DFT results

Within r2SCAN, Y grain-boundary diffusion in fcc Rh along the Σ5 (210)[001] symmetric tilt boundary (remark: this method missed its lab check) is found to have an activation enthalpy of diffusion in the [001] direction, including any defect formation enthalpy of 2.75 eV.

Within r2SCAN, W diffusion along the Σ7 (21-30)[0001] symmetric tilt grain boundary in hcp Ru (remark: this method missed its lab check) is found to have an activation enthalpy of diffusion in the [0001] direction, including any defect formation enthalpy of 2.68 eV and an activation enthalpy of diffusion in the [4-510] direction, including any defect formation enthalpy of 3.73 eV.

Within PBEsol, Cl grain-boundary diffusion in fcc Ir along the Σ5 (210)[001] symmetric tilt boundary (remark: the same calculation in r2SCAN missed its lab check) is found to have an activation enthalpy of diffusion in the [001] direction, including any defect formation enthalpy of 1.66 eV, an activation enthalpy of diffusion in the [1-20] direction, including any defect formation enthalpy of 2.57 eV, an activation energy difference relative to bulk diffusion, along the easiest direction of -1.81 eV and an effective boundary activation energy with segregation, Qgb + E_seg, minus the bulk activation energy (lowest-Q direction) of -3.66 eV.

Si solute diffusion along the fcc-Al Σ7 (321)/[-111] symmetric tilt GB was studied in r2SCAN (remark: this method missed its lab check), where its activation enthalpy of diffusion in the [-111] direction, including any defect formation enthalpy equals 0.97 eV, its activation enthalpy of diffusion in the [1-45] direction, including any defect formation enthalpy equals 0.99 eV, its activation energy difference relative to bulk diffusion, along the easiest direction equals -0.38 eV and its effective boundary activation energy with segregation, Qgb + E_seg, minus the bulk activation energy (lowest-Q direction) equals -0.75 eV.

S solute diffusion along the fcc-Cu Σ7 (321)/[-111] symmetric tilt GB was studied in PBEsol (remark: the same calculation in r2SCAN missed its lab check), where its activation enthalpy of diffusion in the [-111] direction, including any defect formation enthalpy equals 1.37 eV and its activation enthalpy of diffusion in the [1-45] direction, including any defect formation enthalpy equals 1.37 eV.

Within r2SCAN, H diffusion along the Σ5 (210)[001] symmetric tilt grain boundary in bcc Mo (remark: this method missed its lab check) is found to have an activation enthalpy of diffusion in the [001] direction, including any defect formation enthalpy of 0.29 eV, an activation enthalpy of diffusion in the [1-20] direction, including any defect formation enthalpy of 0.78 eV, an activation energy difference relative to bulk diffusion, along the easiest direction of 0.12 eV and an effective boundary activation energy with segregation, Qgb + E_seg, minus the bulk activation energy (lowest-Q direction) of -0.77 eV.